Calculated properties

H at an interstitial site near the interface between the WS2 monolayer and its amorphous HfO2 overlayer, at a depth of 0.4 Å inside the single-layer WS2 measured from interface 2, with 1 O bond(s) in the +1 charge state and 1 Hf bond(s) in the -1 charge state by HSE06+D3(BJ) (remark: one site in one model; this method missed its lab check) -> 183W isotropic hyperfine interaction at the main spin-bearing atom, charge state 0 36.9 MHz
W on Si's site near the interface of Si4O5N2 on Si(001), 1.4 Å into the amorphous Si4O5N2 from interface 2, at a site bonded to 1 N + 3 O by HSE06 (remark: one site in one model; its rebonding leaves an atom further out short of a bond; this method missed its lab check) -> 183W isotropic hyperfine interaction at the main spin-bearing atom, charge state -1 -48.1 MHz